Calculated properties

Within r2SCAN+rVV10 shifted to the HSE06 gap, triclinic C18H20N4O6 (P-1) is found to have a refractive index at long wavelengths of 1.75, an electronic permittivity of 3.08, a refractive index at 589 nm of 1.80, a birefringence at long wavelengths of 0.434, a birefringence at 589 nm of 0.490 and a Abbe number of 22.

Within r2SCAN+rVV10, HgGeF5 (P-1) is found to have an electron mass within layers of 0.89 m_e, an electron density of states mass of 1.1 m_e, an effective density of conduction states at 300 K of 3e+19 per cm³, a distance to the next conduction band of 2.68 eV, a hole mass of 4.4 m_e and a hole mass within layers of 6.0 m_e.